Calculated properties

PBEsol+DMFT run on HfV₂S₃Se₃ (P3m1), using the HfSn₂S₃Se₃ cell parameters finished: maximum dynamically screened moment of a d shell in the paramagnetic state = 1.321 μB, largest equal-time local magnetic moment of any d shell = 2.077 μB, mass enhancement m*/m = 2.426
PBEsol+DMFT run on MnCo₂ (Fd3̄m) finished: maximum dynamically screened moment of a d shell in the paramagnetic state = 3.715 μB, largest equal-time local magnetic moment of any d shell = 3.844 μB
PBEsol+DMFT run on PdO₂ (palladium dioxide) (R3̄m) finished: maximum dynamically screened moment of a d shell in the paramagnetic state = 0.032 μB, largest equal-time local magnetic moment of any d shell = 1.110 μB
PBEsol+DMFT run on Hf₆Mo₃Tl₂In (Cmmm) finished: maximum dynamically screened moment of a d shell in the paramagnetic state = 0.045 μB, largest equal-time local magnetic moment of any d shell = 1.675 μB, mass enhancement m*/m = 1.035
PBEsol+DMFT run on Ba₂FeLi (R3m) (remark: not the ground state) finished: maximum dynamically screened moment of a d shell in the paramagnetic state = 2.754 μB, largest equal-time local magnetic moment of any d shell = 2.820 μB
PBEsol+DMFT run on L10 NiPt (P4/mmm) finished: maximum dynamically screened moment of a d shell in the paramagnetic state = 0.331 μB, largest equal-time local magnetic moment of any d shell = 1.067 μB, mass enhancement m*/m = 1.645
PBEsol+DMFT run on NiSi₂ (nickel disilicide) (Pnnm) finished: maximum dynamically screened moment of a d shell in the paramagnetic state = 0.000 μB, largest equal-time local magnetic moment of any d shell = 0.975 μB, mass enhancement m*/m = 1.067
PBEsol+DMFT run on YRhAuAg (Pmmm) finished: maximum dynamically screened moment of a d shell in the paramagnetic state = 0.021 μB, largest equal-time local magnetic moment of any d shell = 1.139 μB, mass enhancement m*/m = 1.021
PBEsol+DMFT run on Li₄Rh₄PbSi₃ (I4mm) finished: maximum dynamically screened moment of a d shell in the paramagnetic state = 0.000 μB, largest equal-time local magnetic moment of any d shell = 1.132 μB, mass enhancement m*/m = 1.031
PBEsol+DMFT run on ordered Hf₀.₇₅Ti₀.₂₅GaSb (I4mm) finished: maximum dynamically screened moment of a d shell in the paramagnetic state = 0.262 μB, largest equal-time local magnetic moment of any d shell = 1.664 μB, mass enhancement m*/m = 1.056
PBEsol+DMFT run on Zr₂Co₂Ag (Immm), -1.5% biaxial strain parallel to (001) finished: maximum dynamically screened moment of a d shell in the paramagnetic state = 0.220 μB, largest equal-time local magnetic moment of any d shell = 1.452 μB, mass enhancement m*/m = 1.272
PBEsol+DMFT run on CsVP₂ (Fd3̄m) finished: maximum dynamically screened moment of a d shell in the paramagnetic state = 0.218 μB, largest equal-time local magnetic moment of any d shell = 1.822 μB, mass enhancement m*/m = 1.231
PBEsol+DMFT run on FeCr2S4 (C2/m), at 6 GPa finished: maximum dynamically screened moment of a d shell in the paramagnetic state = 0.617 μB, largest equal-time local magnetic moment of any d shell = 2.043 μB, mass enhancement m*/m = 1.624
PBEsol+DMFT run on Y2PdCd (P4/mmm) finished: maximum dynamically screened moment of a d shell in the paramagnetic state = 0.000 μB, largest equal-time local magnetic moment of any d shell = 0.755 μB, mass enhancement m*/m = 1.004
PBEsol+DMFT run on RuPb2 (I4/mcm), at 4.5 GPa finished: maximum dynamically screened moment of a d shell in the paramagnetic state = 0.192 μB, largest equal-time local magnetic moment of any d shell = 1.485 μB, mass enhancement m*/m = 1.201
PBEsol+DMFT run on TiRu5 (P-62m) finished: maximum dynamically screened moment of a d shell in the paramagnetic state = 0.130 μB, largest equal-time local magnetic moment of any d shell = 1.576 μB, mass enhancement m*/m = 1.200
PBEsol+DMFT run on marcasite FeTe2 (Pnnm), at 1.5 GPa finished: maximum dynamically screened moment of a d shell in the paramagnetic state = 0.069 μB, largest equal-time local magnetic moment of any d shell = 1.559 μB
PBEsol+DMFT run on CrRu₂Ga (Fm3̄m) finished: maximum dynamically screened moment of a d shell in the paramagnetic state = 1.487 μB, largest equal-time local magnetic moment of any d shell = 2.384 μB, mass enhancement m*/m = 2.402
PBEsol+DMFT run on PbCrF₆ (R3̄), using the PbMoF₆ cell parameters finished: maximum dynamically screened moment of a d shell in the paramagnetic state = 2.873 μB, largest equal-time local magnetic moment of any d shell = 3.026 μB
PBEsol+DMFT run on CoPtW2P4 (P-3m1), on the lattice of CoNiW2P4 finished: maximum dynamically screened moment of a d shell in the paramagnetic state = 0.081 μB, largest equal-time local magnetic moment of any d shell = 1.289 μB, mass enhancement m*/m = 1.059
PBEsol+DMFT run on Y2Ru2Zn (Immm) finished: maximum dynamically screened moment of a d shell in the paramagnetic state = 0.187 μB, largest equal-time local magnetic moment of any d shell = 1.480 μB, mass enhancement m*/m = 1.197
PBEsol+DMFT run on marcasite-type iron diselenide, external pressure of 8 GPa finished: maximum dynamically screened moment of a d shell in the paramagnetic state = 0.000 μB, largest equal-time local magnetic moment of any d shell = 1.474 μB
PBEsol+DMFT run on pyrite-type palladium diselenide, +0.75% biaxial strain parallel to (001) finished: maximum dynamically screened moment of a d shell in the paramagnetic state = 0.074 μB, largest equal-time local magnetic moment of any d shell = 0.894 μB, mass enhancement m*/m = 1.088
PBEsol+DMFT run on TiCoGe (P6̄2m), +1.2% biaxial strain parallel to (0001) finished: maximum dynamically screened moment of a d shell in the paramagnetic state = 0.274 μB, largest equal-time local magnetic moment of any d shell = 1.615 μB, mass enhancement m*/m = 1.412
PBEsol+DMFT run on Fe₄Pd₃Pt (C222) finished: maximum dynamically screened moment of a d shell in the paramagnetic state = 2.769 μB, largest equal-time local magnetic moment of any d shell = 2.921 μB
PBEsol+DMFT run on Li₃NbSe₂Te₂ (Cmm2) finished: maximum dynamically screened moment of a d shell in the paramagnetic state = 0.064 μB, largest equal-time local magnetic moment of any d shell = 1.691 μB
PBEsol+DMFT run on NiV₂O₆ (nickel metavanadate) (C2/m) finished: maximum dynamically screened moment of a d shell in the paramagnetic state = 1.769 μB, largest equal-time local magnetic moment of any d shell = 1.844 μB
PBEsol+DMFT run on VMoN₂ (P3̄m1) finished: maximum dynamically screened moment of a d shell in the paramagnetic state = 0.280 μB, largest equal-time local magnetic moment of any d shell = 1.729 μB, mass enhancement m*/m = 1.319
PBEsol+DMFT run on Ni₂In₂SnSb (P4̄m2), using the Au₂In₂SnSb cell parameters finished: maximum dynamically screened moment of a d shell in the paramagnetic state = 0.086 μB, largest equal-time local magnetic moment of any d shell = 0.984 μB, mass enhancement m*/m = 1.294
PBEsol+DMFT run on D019 Mn₃Ge, +1.2% biaxial strain parallel to (112̄0) finished: maximum dynamically screened moment of a d shell in the paramagnetic state = 3.207 μB, largest equal-time local magnetic moment of any d shell = 3.451 μB
PBEsol+DMFT run on cubic perovskite BaNbO3 (Pm-3m) finished: maximum dynamically screened moment of a d shell in the paramagnetic state = 0.180 μB, largest equal-time local magnetic moment of any d shell = 1.486 μB, mass enhancement m*/m = 1.223
PBEsol+DMFT run on Cr₂MoFe (R3̄m) finished: maximum dynamically screened moment of a d shell in the paramagnetic state = 1.374 μB, largest equal-time local magnetic moment of any d shell = 2.160 μB